First-principles data

formula; theory; log10 of the free hole concentration p in cm⁻³; log₁₀ of the concentration of compensating charges in cm⁻³; supersaturation of the dopant [eV]
P-doped ZnTe (10^18.25 cm⁻³) grown at 550 °C with an anion share of 0.6; VASP (PBEsol with hybrid band edges); 18.10; 13.72; 0.204